Crystal; Theory; Shortest bond from adsorbate C to surface Co [Å]; C-C bond length within the adsorbate [Å]; Longest C-H bond length within the adsorbate [Å]; Longest C-N bond length within the adsorbate [Å]
CH₃N(C)CHC* on Co(0001); rev-vdW-DF2; 1.85; 1.39; 1.10; 1.46